Computed values

compound, theory, remark, "Eth (thermochemical, 0 K) [eV]"
the gas-phase dissociative ionization e⁻ + VCl4 → VCl3 + Cl⁺ + 2 e⁻, B2GP-PLYP-D3(BJ)//ωB97X-D3(BJ), not checked against measurements, 16.22
the gas-phase ion-pair formation e⁻ + BMeCl2 → BMeCl⁺ + Cl⁻ + e⁻, B2GP-PLYP-D3(BJ)//ωB97X-D3(BJ), not checked against measurements, 8.27